Within LAK, Zr2CSb (R-3m) is found to have a near-Fermi-level density of states (DOS, window half-width ≈ 0.2 eV) of 0.513 states/eV per atom and an avg. Fermi velocity vF of 5.326 10⁵ m/s.
fluorite-type CoSi₂ ((001)-plane biaxial strain: -1%) was studied in LDA, where its near-Fermi-level density of states (DOS, window half-width ≈ 0.2 eV) equals 0.336 states/eV per atom, its avg. Fermi velocity vF equals 7.567 10⁵ m/s, its strain energy equals 1.897 meV/atom and its mean in-plane stress (negative in compression) equals -2.473 GPa.
Within TM, VW₃ (P4/mmm, #123) (remark: doubtful) is found to have a near-Fermi-level density of states (DOS, window half-width ≈ 0.2 eV) of 0.379 states/eV per atom.
Within r2SCAN+SOC, Ga₂TaV (Amm2, #38) ((001)-plane biaxial strain: +1.6%) is found to have a near-Fermi-level density of states (DOS, window half-width ≈ 0.2 eV) of 0.323 states/eV per atom, an avg. Fermi velocity vF of 3.177 10⁵ m/s, a strain energy of 6.422 meV/atom and a mean in-plane stress (negative in compression) of 4.184 GPa.
Sc2MgSi2 (P4/mbm) was studied in LDA (remark: doubtful), where its near-Fermi-level density of states (DOS, window half-width ≈ 0.2 eV) equals 0.383 states/eV per atom.
Within r2SCAN+rVV10+SOC, NTaTi (P4/nmm, #129) is found to have a near-Fermi-level density of states (DOS, window half-width ≈ 0.2 eV) of 0.416 states/eV per atom.
AgLuMg₂ (F4̄3m, #216) (in the Mg₂LaAg lattice) was studied in LDA, where its near-Fermi-level density of states (DOS, window half-width ≈ 0.2 eV) equals 0.711 states/eV per atom and its avg. Fermi velocity vF equals 5.185 10⁵ m/s.
In₃Ir₂Mg₃Rh (P6̄2m, #189) was studied in WC, where its near-Fermi-level density of states (DOS, window half-width ≈ 0.2 eV) equals 0.472 states/eV per atom.